Cu2Ni, (111) film, around 13 angstroms thick, outermost copper swapped out for platinum
functional: DFT-PBE
work function Φ: 5.54 eV

CuCa2O3, (001) film, around 12 angstroms thick, outermost calcium swapped out for magnesium
functional: PBE+D3(BJ)
work function Φ: 3.98 eV

GeSb2Te4 [R3m], sheet, 2 layers
functional: rev-vdW-DF2
remark: doubtful
work function Φ: 4.41 eV

orthorhombic Bi2Ca [Cmcm, no. 63], (001) slab, 11.3 Å thick
functional: DFT (LDA)
work function Φ: 4.09 eV

HfTiC2 [R-3m], (11-20) surface, 6.4 Å film
functional: DFT-PBE
work function Φ: 3.40 eV

TiS, (11-20) film, about 11 Å thick
functional: DFT-PBEsol
work function Φ: 3.62 eV

trigonal Co2Pd [P-3m1, no. 164], (10-10) slab, 11.4 Å thick
functional: DFT-PBE
work function Φ: 4.74 eV

orthorhombic PbZnMnTi [Pmm2, no. 25], (110) slab, 9.4 Å thick
functional: DFT-PBEsol
remark: doubtful
work function Φ: 4.11 eV

orthorhombic RuZrP [Pnma, no. 62], (010) slab, 5.8 Å thick
functional: vdW-DF-C09
work function Φ: 3.92 eV

tetragonal CuO [P42/mmc, no. 131], (101) slab, 12.6 Å thick
functional: vdW-DF-cx
work function Φ: 5.54 eV
measured: CuO (tenorite, C2/c): work function 5.3 eV

orthorhombic NbTiO4 [Cmmm, no. 65], (100) slab, 13.4 Å thick
functional: DFT-PBE
work function Φ: 4.76 eV

rhombohedral Mo2WNb2 [R-3m, no. 166], (0001) slab, 9.2 Å thick
functional: DFT-r2SCAN
work function Φ: 3.89 eV

orthorhombic TiWO4 [Cmmm, no. 65], (010) slab, 13.7 Å thick
functional: DFT-PBE
work function Φ: 4.77 eV

rhombohedral Al3Cu [R-3m, no. 166], (010) slab, 7.0 Å thick
functional: DFT-PBE
work function Φ: 4.09 eV

Ta2NbC3 [Immm], (001) surface, 4.7 Å film
functional: DFT-PBEsol
work function Φ: 4.27 eV

Ni3In2Sb2 [Cm], (010) surface, 6.1 Å film
functional: DFT (LDA)
work function Φ: 4.67 eV